First-principles data

formula	symmetry	method	mean linear thermal expansion (1000 K) [ppm/K]
NiO6ScSr3	C2/c, #15	r2SCAN+U	13.5